Simulation summary

Calculations on Ga$_5$N$_6$Sc [#146] (cell parameters taken from Ga$_5$AlN$_6$) with GFN1-xTB (tight binding) yield a lowest optical-branch frequency at the BZ center (negative for an imaginary mode) of 84.96 cm-1. With PBEsol, we obtain for ordered Cd$_{0.5}$Zn$_{0.5}$S$_{0.5}$Se$_{0.5}$ [#25] (+2.25% equibiaxial strain in (100), other strain components zero) a lowest optical-branch frequency at the BZ center (negative for an imaginary mode) of 62.25 cm-1. With PET-OMAD-S (machine-learned potential), we obtain for TiPtPd2Si4 [Pm] a lowest optical-branch frequency at the BZ center (negative for an imaginary mode) of 77.49 cm-1. With PET-OMAD-S (machine-learned potential), we obtain for AsBIn$_4$Sb$_4$ [#166] a lowest optical-branch frequency at the BZ center (negative for an imaginary mode) of -51.75 cm-1. With PET-OMAD-S+D3(BJ) (machine-learned potential), we obtain for InTe [P63/mmc] a lowest optical-branch frequency at the BZ center (negative for an imaginary mode) of 20.42 cm-1. With PBE+D3, we obtain for ordered AlAs$_{0.5}$Sb$_{0.5}$ [#156] (cell parameters taken from Ga$_2$AsSb) a lowest optical-branch frequency at the BZ center (negative for an imaginary mode) of 57.26 cm-1. Calculations on InGaP2 [R3m] (on the lattice of InGaAs2) with PET-MAD-S 1.6 (machine-learned potential) yield a lowest optical-branch frequency at the BZ center (negative for an imaginary mode) of 73.16 cm-1. Calculations on ordered CdSe$_{0.5}$Te$_{0.5}$ [#156] (biaxial ε$_∥$ = +1.5%, (0001) plane) with PET-MAD-S 1.6 (machine-learned potential) yield a lowest optical-branch frequency at the BZ center (negative for an imaginary mode) of 33.14 cm-1. With PET-MAD-S 1.6 (machine-learned potential), we obtain for Al$_2$In$_3$NSb$_4$ [#160] a lowest optical-branch frequency at the BZ center (negative for an imaginary mode) of -210.1 cm-1. With PBEsol, we obtain for YScO3 [R3c] (on the lattice of YLuO3) a lowest optical-branch frequency at the BZ center (negative for an imaginary mode) of 139.9 cm-1. Calculations on Al2NP [P-4m2] (on the lattice of Ga2NP) with LDA yield a lowest optical-branch frequency at the BZ center (negative for an imaginary mode) of 213.5 cm-1. With PET-OMat-S (machine-learned potential), we obtain for Co$_3$Cu$_3$Sn$_2$ [#160] a lowest optical-branch frequency at the BZ center (negative for an imaginary mode) of 30.61 cm-1. Calculations on Al$_2$LaLuO$_6$ [#121] with PBE yield a lowest optical-branch frequency at the BZ center (negative for an imaginary mode) of -151.3 cm-1. Calculations on dhcp Pd with MEAM (force field) yield a lowest optical-branch frequency at the BZ center (negative for an imaginary mode) of 62.03 cm-1. With r2SCAN+D4, we obtain for La$_2$O$_3$ [#164] (biaxial ε$_∥$ = +2.4%, (10-10) plane) a lowest optical-branch frequency at the BZ center (negative for an imaginary mode) of 98.94 cm-1. Calculations on CoCuNi [#107] with PET-OMat-S (machine-learned potential) yield a lowest optical-branch frequency at the BZ center (negative for an imaginary mode) of 158.1 cm-1.